DFT results

When Ni(tmeda)Cl2 adsorbed on Al-terminated NiAl(100) (tmeda: tetramethylethylenediamine) is calculated with detailed balance with unit sticking on r2SCAN+rVV10//rev-vdW-DF2 (remark: the same calculation in rev-vdW-DF2 missed its lab check on binding energies; may be bound too weakly, as this method favours another spin; some starts fell apart, so it may be short-lived), the log10 k_des (s⁻¹) at 200 °C is -33.4, the log10 k_des (s⁻¹) at 300 °C is -24.5 and the log10 k_des (s⁻¹) at 400 °C is -18.3.
When CpAl(N(CH₃)₂)2 on Al/Ru-terminated RuAl(110) is calculated with detailed balance with unit sticking on r2SCAN+rVV10//rev-vdW-DF2 (remark: the same calculation in rev-vdW-DF2 missed its lab check on binding energies; an adsorbate's ring lies on the surface, and has nearly left its metal; the slab's lower magnetic state isn't used), the log10 k_des (s⁻¹) at 200 °C is -24.9, the log10 k_des (s⁻¹) at 300 °C is -16.7 and the log10 k_des (s⁻¹) at 400 °C is -10.9.
We ran detailed balance with unit sticking on optB88-vdW//rev-vdW-DF2 on CH3NCH2 adsorbed on Al/Cu-terminated θ-CuAl2(101) (remark: the same calculation in rev-vdW-DF2 missed its lab check on binding energies) and found that its log10 k_des (s⁻¹) at 200 °C is 1.2, its log10 k_des (s⁻¹) at 300 °C is 4.1 and its log10 k_des (s⁻¹) at 400 °C is 6.1.
When CH₃CHCHN(CH₃)CH₃ on the Ni/Si-terminated NiSi(010) surface (b < a < c setting) is calculated with detailed balance with unit sticking on optB88-vdW//rev-vdW-DF2 (remark: the same calculation in rev-vdW-DF2 missed its lab check on binding energies), the log10 k_des (s⁻¹) at 200 °C is -0.5, the log10 k_des (s⁻¹) at 300 °C is 3.0 and the log10 k_des (s⁻¹) at 400 °C is 5.4.